Simulation summary

rVV10 predicts that ClF4Ge4N (#8) has a CBM effective mass of 0.60 m_e. PBE predicts that B4MoNb (#71) (remark: doubtful: it includes the strain energy of another functional's geometry) has a ΔEf of -0.54 eV per atom. HSEsol predicts that a Cu-for-Zn substitution (Cu_Zn) in a sheet of Ga2S4Zn (1 in every 4 substituted) has an EA of 4.90 eV. SevenNet-0 (machine-learned potential) gives NiAs-type SnCu (P63/mmc) a ΔEf of -0.03 eV per atom. PW91 gives a S-for-P substitution (S_P) (site 2 of 3) in ordered NbAs0.25P0.75 (#9) (1 in every 12 substituted) a calculated E_LUMO − E_HOMO of 0.000 eV. r2SCAN predicts that a neutral Au-on-In antisite defect (Au_In) (11-fold site) in Au4In6Rb (#187) (33-atom cell, μi = μi(pure element)) has a ΔEf of 0.35 eV. rev-vdW-DF2 gives GaS3Sb3SeTe2 (#8) (remark: doubtful: the gap is so narrow that the bands may be inverted) a CBM effective mass of 0.23 m_e. WC predicts that a B-for-Si substitution (B_Si) (next to 4 N) in melilite-type La2N4O3Si3 (x_B = 16.7%) has a total spin magnetic moment of the cell of 0.944 μB and a max. atomic spin moment ms of 0.121 μB.